rhombohedral Al4C6Zr3 (R-3m) by GGA-PBEsol -> density of states within about 0.4 eV of the Fermi level 0.156 states/eV per atom
HfZr4C2N3 (Cm), neutral H interstitial, 30-atom cell by GGA-PBEsol -> density of states within about 0.4 eV of the Fermi level 0.256 states/eV per atom
monoclinic Ni2Pt3Ru (C2/m) by SevenNet-0 (machine-learned potential) -> energy of formation 0.01 eV/atom
orthorhombic GeNi by PET-OMat-S (machine-learned potential) -> energy of formation -0.29 eV/atom
tetragonal GaGeMn (P4/nmm), (100) surface plane, 9.9 Å thick film by GGA-PBE (remark: doubtful) -> spin polarisation near the Fermi level -16.54 %
tetragonal NaTaO3 (P4/mbm) by MACE-MPA-0+D3(BJ) (machine-learned potential) -> bulk modulus 145 GPa
Co2PdNi (Pmmm) by GGA-PBE (remark: doubtful: it includes the strain energy of another functional's geometry) -> energy of formation 0.08 eV/atom
AsPS3 (P21/c), sheet, 2 layers by PET-OMat-S+D3(BJ) (machine-learned potential) -> cleavage energy 0.35 J/m2